{"compound": "Fr2AgAu5S4", "space_group": "P-1, No. 2", "method": "r2SCAN", "atomic volume [Å3/atom]": 31.0}